First-principles data

According to LAK, InGa3PBi3 in Pmm2 (remark: doubtful: it includes the strain energy of another functional's geometry) has an E_form of -0.08 eV atom⁻¹.
According to DFT-r2SCAN, PdCu2Ag in P4/mmm has an E_form of -0.04 eV atom⁻¹.
According to PET-OMat-S (machine-learned potential), Ba2CaAu in Pmmn has an E_form of -0.38 eV atom⁻¹.
At the DFT-r2SCAN level, In4Al3As4P3 in R3m shows an E_form of -0.47 eV atom⁻¹.
At the PET-OMat-S (machine-learned potential) level, Na2FeSnS4 in Fmm2 shows an E_form of -0.66 eV atom⁻¹.
At the DFT-PBEsol level, CoPtRu6Si8 in Pm shows an E_form of -0.64 eV atom⁻¹.
According to DFT-PBEsol, Pb2CdSnTe4 in Cmme (remark: doubtful: it relaxed to a cell whose proportions differ from the given one's by over 8%) has an E_form of -0.32 eV atom⁻¹.
According to DFT-PBEsol, MnPdTe in R3m has an E_form of -0.15 eV atom⁻¹.
According to SevenNet-0 (machine-learned potential), In2CdS4 in Fd-3m has an E_form of -0.60 eV atom⁻¹.
At the DFT-HSE06 level, GdAgOSe in P4/nmm shows an E_form of -2.08 eV atom⁻¹.
At the vdW-DF2 level, V4NO in I41md shows an E_form of -1.04 eV atom⁻¹.
At the DFT-r2SCAN level, Ti3Ga5 in Pmmm shows an E_form of -0.49 eV atom⁻¹.
According to RPA@r2SCAN, Ti2InGe in P4/mmm has an E_form of -0.32 eV atom⁻¹.
At the r2SCAN+rVV10 level, monoclinic cobalt monogermanide shows an E_form of -0.09 eV atom⁻¹.
At the SevenNet-0 (machine-learned potential) level, NbNiSi in Pnma shows an E_form of -0.74 eV atom⁻¹.
According to DFT-HSE06, ordered GeSe0.5S1.5 in Pmc21 (remark: doubtful: it includes the strain energy of another functional's geometry) has an E_form of 0.06 eV atom⁻¹.
According to DFT (LDA), tantala in I4/mmm (remark: doubtful: it includes the strain energy of another functional's geometry) has an E_form of -2.97 eV atom⁻¹. In experiments on Ta2O5 (phase not stated), the formation enthalpy is -2090.9 kJ/mol (298 K).
According to DFT (LDA), MoCo4Pt in F-43m has an E_form of -0.09 eV atom⁻¹.
At the DFT (LDA) level, Ag3Rh3Ni6Al4 in Cm (remark: doubtful: it includes the strain energy of another functional's geometry) shows an E_form of -0.27 eV atom⁻¹.
According to r2SCAN+SOC, BaAuGa2 in Cmcm has an E_form of -0.60 eV atom⁻¹.
At the DFT-PBEsol level, Nb2VAu2 in I4/mmm shows an E_form of -0.14 eV atom⁻¹.
At the SevenNet-l3i5 (machine-learned potential) level, cesium fluorosilicate in Fm-3m shows an E_form of -3.20 eV atom⁻¹. Experimentally, it has a formation enthalpy of -2801 kJ/mol (298 K).
According to PBEsol+D3(BJ), C10H6Br2AgI4N2 in P-1 (remark: doubtful: it includes the strain energy of another functional's geometry) has an E_form of -0.02 eV atom⁻¹.
At the PET-OMat-S (machine-learned potential) level, InB5P3Sb3 in P3m1 shows an E_form of 0.13 eV atom⁻¹.